We ran HSE06 on ScBr$_{3}$ in C2/m and found that its computed VBM–CBM gap is 4.05 eV. In experiments on ScBr3 (R-3), the optical gap is 3.5 eV (p to d band edge, approximate, optical absorption).

We ran HSE06 on YMnFeO$_{5}$ in Pbam and found that its computed VBM–CBM gap is 2.41 eV.